DFT results

At the DFT-PBEsol level, VTiCN (space group R3m) (at 5 GPa) shows a frequency of the lowest Γ-point optical mode (negative values denote imaginary frequencies) of 207.5 cm-1.

At the DFT (r2SCAN) level, La3Y3In3Mg2Al (space group Imm2, orthorhombic) shows a frequency of the lowest Γ-point optical mode (negative values denote imaginary frequencies) of 35.27 cm-1.

According to DFT-PBEsol, cubic perovskite RbTaO3 has a frequency of the lowest Γ-point optical mode (negative values denote imaginary frequencies) of -63.10 cm-1.

At the DFT (r2SCAN) level, BaSrCaFeO5 (space group Imm2) (remark: doubtful) shows a frequency of the lowest Γ-point optical mode (negative values denote imaginary frequencies) of 80.39 cm-1.

According to DFT (LDA), YHBrI (space group P63mc) (+2% uniaxial strain along [0001]) has a frequency of the lowest Γ-point optical mode (negative values denote imaginary frequencies) of 13.30 cm-1.

At the DFT-PBEsol level, MnPt2Ga (space group Fm-3m, cubic) shows a frequency of the lowest Γ-point optical mode (negative values denote imaginary frequencies) of 76.35 cm-1.

According to N12, Ga4B2As3Sb3 (space group P3m1, trigonal) ((0001) biaxial strain, ε = +0.5%) has a frequency of the lowest Γ-point optical mode (negative values denote imaginary frequencies) of 37.10 cm-1.

According to hybrid DFT (HSE06), EuCa3Zn2 (space group P4mm) has a frequency of the lowest Γ-point optical mode (negative values denote imaginary frequencies) of 43.79 cm-1.

According to DFT-PBEsol, KRbLaYTe4 (space group P2/m, monoclinic) has a frequency of the lowest Γ-point optical mode (negative values denote imaginary frequencies) of 44.89 cm-1.

According to r2SCAN+D3(BJ), MoNbS2Se2 (space group P-6m2) (on the lattice of MoVS2Se2) has a frequency of the lowest Γ-point optical mode (negative values denote imaginary frequencies) of 29.44 cm-1.

At the DFT-PBEsol level, AgCuBi (space group I4mm, tetragonal) (same cell size and shape as AgCuIn) (remark: doubtful: differences from other cells or methods may come from unequal k-meshes, smearings or other settings) shows a frequency of the lowest Γ-point optical mode (negative values denote imaginary frequencies) of 98.99 cm-1.

According to DFT-PBEsol, CsY2TlSe4 (space group P-6m2, hexagonal) has a frequency of the lowest Γ-point optical mode (negative values denote imaginary frequencies) of 37.42 cm-1, a mean clamped-ion dielectric constant of 6.990, an orientationally averaged refractive index in the long-wavelength limit of 2.644 and an extraordinary minus ordinary refractive index of -0.089.

At the SG4 level, LiSr2BiO (space group P4/mmm, tetragonal) shows a frequency of the lowest Γ-point optical mode (negative values denote imaginary frequencies) of -168.2 cm-1.

At the MACE-MPA-0 (machine-learned potential) level, TaMo4 (space group R-3m) shows a frequency of the lowest Γ-point optical mode (negative values denote imaginary frequencies) of 169.3 cm-1.

At the hybrid DFT (HSE06) level, Ba3SrTa2O9 (space group P-3m1, trigonal) ((10-10) plane strained biaxially by +2.4%, remaining dimensions unchanged) shows a frequency of the lowest Γ-point optical mode (negative values denote imaginary frequencies) of -82.38 cm-1.

At the MACE-MPA-0 (machine-learned potential) level, Ag2PbBr4 (space group C2/m, monoclinic) shows a frequency of the lowest Γ-point optical mode (negative values denote imaginary frequencies) of 17.89 cm-1.

At the DFT-PBEsol level, Zr3C2N (space group P-3m1, trigonal) shows a frequency of the lowest Γ-point optical mode (negative values denote imaginary frequencies) of 143.7 cm-1, a basal-plane ρe-ph at 300 K of 10.27 μΩ cm, a phonon-limited resistivity along the c axis at 300 K of 15.88 μΩ cm, an electron-phonon coupling strength λ of 0.303 and a 300 K electron mean free path of 13.98 nm.

At the hybrid DFT (HSE06) level, LuAlO3 (space group P21/m, monoclinic) shows a frequency of the lowest Γ-point optical mode (negative values denote imaginary frequencies) of 81.21 cm-1.

According to hybrid DFT (HSE06), In2Al3As2Sb3 (space group R3m, rhombohedral) ((0001) biaxial strain, ε = -4.5%) has a frequency of the lowest Γ-point optical mode (negative values denote imaginary frequencies) of 34.57 cm-1.

According to DFT-PBEsol, Mn6InGaC2 (space group Fm-3m, cubic) (uniaxial strain ∥ [001]: +2%, transverse dimensions constant) has a frequency of the lowest Γ-point optical mode (negative values denote imaginary frequencies) of 103.4 cm-1.

At the GFN1-xTB (tight binding) level, α-Ti (space group P63/mmc) (+2.4% biaxial strain in the (10-10) plane) shows a frequency of the lowest Γ-point optical mode (negative values denote imaginary frequencies) of 145.3 cm-1.

At the DFT (r2SCAN) level, CrB-type VB (uniaxial [010] strain of -1.6%) shows a frequency of the lowest Γ-point optical mode (negative values denote imaginary frequencies) of 282.5 cm-1.

According to DFT-PBEsol, Y4AgCd (space group P4/mmm, tetragonal) has a frequency of the lowest Γ-point optical mode (negative values denote imaginary frequencies) of 60.41 cm-1.

At the DFT-PBEsol level, Co2Ni3Ag (space group P4/mmm, tetragonal) ((001) biaxial strain, ε = +1.5%) shows a frequency of the lowest Γ-point optical mode (negative values denote imaginary frequencies) of 92.54 cm-1.